First-principles data

Calculations on an isolated Mn adatom on H-covered Ru(0001) (1 ML H, fcc sites) with transition-state theory on r2SCAN+rVV10 (remark: this method missed its lab check on barriers) yield a per-path rate constant for hopping in the lowest-barrier direction at 25 °C of 1.2e+08 s⁻¹, a per-path rate constant for hopping in the lowest-barrier direction at 100 °C of 9.2e+08 s⁻¹, a per-path rate constant for hopping in the lowest-barrier direction at 250 °C of 9.8e+09 s⁻¹ and a per-path rate constant for hopping in the lowest-barrier direction at 400 °C of 3.7e+10 s⁻¹.
Calculations on a Mo atom (in MoO2; bonded to 2 O, and to N of the surface) of the adsorbed product of the step MoO2Cl* → MoO2* + Cl* (earlier: MoO2Cl2 dissociates at its bond to Cl) on bare, unpassivated (100) TiN (adsorption density 0.86 nm⁻²) with r2SCAN+rVV10 (remark: the product may have lower forms) yield a Mo-O bond length (min) of 1.84 Å, a length of the longest molybdenum–oxygen bond of 1.85 Å, a d(Mo–N_surf) of 1.90 Å and a Δz above the uppermost heavy atom of the adsorbate-free surface of 1.8 Å.
With r2SCAN, we obtain for an O atom (bonded to 3 In; 3.51 Å from the defect) at an O vacancy (charge +2; the missing O was bonded to 4 In; nearest metals In at 2.3 Å, In at 2.5 Å, In at 2.6 Å, In at 2.7 Å and Zn at 3.2 Å) in amorphous In-Zn oxide (In:Zn = 5:1) (remark: not checked against measurements; a learned potential made the glass; without the cell's charged background, about 0.2 eV higher per unit of positive charge; with the core hole its sign may differ) an initial-state O 1s core-level shift (CLS) from the mean O binding energy in the defect-free film of -0.33 eV and an O 1s BE shift (initial state only, same atom, defective minus pristine) of -0.01 eV.
With r2SCAN, we obtain for the complex formed by Sn at the Hf position and C at the O position in monoclinic HfO2 (space group P21/c, monoclinic) (charge +2, at a 3-fold site of O, C1 symmetry, local vibrational mode: the highest of 3) a fraction of the mode's kinetic energy localized on the defect's C atom of 0.77, a modal KE fraction (O neighbour, 1.39 Å from defect C) of 0.15, a modal KE fraction (O neighbour, 1.45 Å from defect C) of 0.04 and a modal KE fraction (O neighbour, 1.44 Å from defect C) of 0.03.